DFT results

MnFePd3Ni3 (P-4m2)
functional: PET-OMat-S (machine-learned potential)
formation energy: -0.1 eV/atom

C15 NbCo₂
functional: PBEsol
density of states within about 0.2 eV of the Fermi level: 1.564 states/eV per atom

Zn2As3I (C2/c), -1.5% uniaxial strain along [010]
functional: PBE
longest distance from As to its first shell of neighbours: 2.562 Å
mean transverse strain: 0.423 %

Na₃SbO₄ (P-43n, No. 218), -1% (111) biaxial strain
functional: PW91
electron effective mass: 0.43 m_e

CdAl₂Se₂Te₂ (C2, No. 5)
functional: PW91
electron effective mass: 0.19 m_e

Cs₄PCl (P-6m2, No. 187)
functional: PET-MAD-S 1.6 (machine-learned potential)
volume: 40 Å³/atom

ScRuGe (P-62m, No. 189), -3.6% (0001) biaxial strain
functional: r2SCAN
volume: 16 Å³/atom

ordered In₀.₅Ga₀.₅P (P-4m2, No. 115), fixed InAlP₂ cell
functional: HSEsol
calculated band gap: 1.7 eV
lab value: unstrained In0.5Ga0.5P (phase not stated): band gap 1.8 eV

Sn₃CdO₄ (P4mm, No. 99), fixed Sn₃ZnO₄ cell
functional: LDA
density of states within about 0.2 eV of the Fermi level: 0.068 states/eV per atom

MgZnCl4 (C2/m), +3.6% biaxial strain in the (100) plane
functional: HSE06@PBE
calculated band gap: 5.4 eV

AuCu3-type YTl₃
functional: WC
remark: doubtful
mean Fermi velocity: 7.330 10⁵ m/s

SrPbTi₂O₆ (P4mm, No. 99), ordered, space group P4mm, 33% unlike pairs
functional: PBEsol
volume: 12 Å³/atom

Mg₂Cd₃ZnTe₆ (C222, No. 21), +1% [100] uniaxial strain
functional: r2SCAN
lattice constant a: 6.522 Å
lattice constant b: 19.30 Å
lattice constant c: 6.410 Å
density: 5.009 g/cm³
mean distance to the nearest neighbour: 2.754 Å
shortest distance from Te to its first shell of neighbours: 2.671 Å

SnSiO4 (P2), +0.8% biaxial strain in the (100) plane
functional: rigid-ion Morse (force field)
energy relative to the unstrained cell: 0.339 meV/atom
mean in-plane stress, positive in tension: 0.472 GPa

MoS₂, two-dimensional structure
functional: revPBE
work function: 5.6 eV

NbTi₃O₈ (Pmm2, No. 25), biaxially strained by +2.4% in the (010) plane, cell otherwise fixed
functional: r2SCAN
energy relative to the unstrained cell: 17.14 meV/atom
mean in-plane stress, positive in tension: 6.533 GPa